BLYP run on MoN₆W₃Zr₂ (Cm, #8) finished: density of states within about 0.4 eV of the Fermi level = 0.292 states/eV per atom
GGA-PBE run on SSb₃ScTe₅, free-standing 2D crystal (remark: doubtful) finished: electron affinity = 4.0 eV
GGA-PBEsol run on CdHgMgTe₃ (Imm2, #44), (010) slab, 4.6 Å thick film finished: electron affinity = 3.7 eV
HSE06@PBE run on alpha-calcium hydride, (100) slab, 5.9 Å thick film finished: electron affinity = 1.7 eV
mBJ run on zinc-blende InP (F-43m), neutral In interstitial, 32-atom cell finished: calculated widest gap near the Fermi level = 0.698 eV, calculated gap between filled and empty levels = 0.000 eV [measured: undoped InP (cubic (-43m), F-43m): band gap = 1.35 eV]
PBE+D3(BJ) run on cubic boron arsenide (F4̄3m, #216), (110) slab, 20.4 Å thick film (remark: doubtful: it includes the strain energy of another functional's geometry) finished: surface energy = 1.9 J/m²
r²SCAN run on layered hexagonal aluminum nitride (P6₃/mmc, #194), (101̄0) slab, 11.4 Å thick film finished: surface energy = 2.1 J/m²
GGA-PBE run on GeN₄Si₂ (P2₁/m, #11), neutral Ge-on-Si antisite (site 1 of 2), supercell of 28 atoms finished: calculated widest gap near the Fermi level = 3.507 eV, calculated gap between filled and empty levels = 3.507 eV